1. LiMg3Rh2 (P-3m1, no. 164): r2SCAN real dielectric function ε1(633 nm) -9.7, optical dielectric constant (imaginary part, 633 nm) 14
2. Yb(IO3)3 (P21/c, no. 14): r2SCAN mh* at 17° from [10−1] 7.5 m0, mh* (∥ b) 12 m0, mh* at 19° from [101] 17 m0
3. La5IrIn2 (Pbam): r2SCAN elastic modulus c11 43.8 GPa, elastic modulus c12 38.8 GPa, elastic modulus c13 38.8 GPa, elastic modulus c22 64.9 GPa, elastic modulus c23 38.9 GPa, elastic modulus c33 78.2 GPa
4. Pd9Ag2Sb (P4/mmm, no. 123): r2SCAN nearest-neighbour Pd–Ag distance 2.77 Å, smallest palladium–palladium separation d_min 2.78 Å, nearest-neighbour Pd–Sb distance 2.78 Å
5. La5GeS4 (I4/m, no. 87): r²SCAN+rVV10 (remark: metallic, and in good metals electrons carry most of the heat) ratio of bulk to shear moduli (K/G) 1.81, longitudinal acoustic velocity 4.95 km s⁻¹, transverse speed of sound 2.79 km s⁻¹, Debye sound velocity vD 3.11 km s⁻¹, Debye characteristic temperature 311 K, minimum lattice thermal conductivity κ_min 0.66 W/(m·K)
6. TiPtAuAl (F-43m, no. 216): r2SCAN real dielectric function ε1(633 nm) 2.6, optical dielectric constant (imaginary part, 633 nm) 13
7. CaRuSn4 (I4/mcm, no. 140): r2SCAN volume per atom 24 A^3/atom
8. Ca3Sn2O7 (Cmcm, no. 63): r2SCAN electron effective mass along the c axis 0.37 m0, electron effective mass along b 0.44 m0, me* along a 0.58 m0
9. AlCrTiO6 (P42nm, no. 102): r²SCAN+U mean atoms-in-molecules (AIM) charge on Al 2.60 e, mean atoms-in-molecules (AIM) charge on Cr 2.23 e, mean atoms-in-molecules (AIM) charge on Ti 2.41 e, mean atoms-in-molecules (AIM) charge on O -1.21 e
10. Mo5Mn (Cmmm, no. 65): r2SCAN computed VBM–CBM gap 0.0 eV
11. Ca3Ni2Zn3 (Pnma, no. 62): r2SCAN volume per atom 20 A^3/atom
12. Mg2MnCr3S8 (R-3m, no. 166): r2SCAN plasma frequency 1.30 eV, RMS Fermi velocity 2.38 ×10⁵ m/s, ρ0λ product 79.0 ×10⁻¹⁶ Ω m², lowest plasma frequency ωp 1.13 eV, highest plasma frequency ωp in any direction 1.57 eV, ρλ product along the best axis 57.4 ×10⁻¹⁶ Ω m²
13. Sc8IrPd2 (C2/m, no. 12): r2SCAN plasma frequency 1.70 eV, RMS Fermi velocity 1.64 ×10⁵ m/s, ρ0λ product 31.0 ×10⁻¹⁶ Ω m², lowest plasma frequency ωp 1.31 eV, highest plasma frequency ωp in any direction 2.02 eV, ρλ product along the best axis 23.2 ×10⁻¹⁶ Ω m²
14. Ni2PdGa3 (P4/mmm): r2SCAN unscreened Drude plasma energy 6.93 eV, smallest principal Drude plasma energy ħω_p 6.60 eV, lowest plasmon frequency 17.43 eV, percentage of solar radiation absorbed by an opaque slab 37 %, daylight transmittance of a 10 nm film 36 %, hyperbolic bandwidth 0.00 eV
15. C6H6Cl2FeN2S2 (C2/c): r²SCAN+rVV10 electron effective mass m* 19.00 m0
16. ZnCr2VO6 (P1, no. 1): r²SCAN+U zz component of the Zn electric-field-gradient tensor in its principal axis system 6.57 ×10²¹ V/m², Zn quadrupolar asymmetry parameter ηQ 0.05, magnitude of the Zn quadrupole coupling constant 19.4 MHz, highest-frequency Zn NQR line 5.81 MHz, zz component of the V electric-field-gradient tensor in its principal axis system 8.71 ×10²¹ V/m², V quadrupolar asymmetry parameter ηQ 0.15